DFT results

crystal; symmetry; functional; refractive index in the long-wavelength limit; optical dielectric constant; n(589 nm); birefringence in the long-wavelength limit; 589 nm birefringence; Abbe number V_d
monoclinic CsYMo2O8; P2/c, monoclinic; r2SCAN shifted to the HSE06 gap; 1.96; 3.84; 2.00; 0.027; 0.027; 30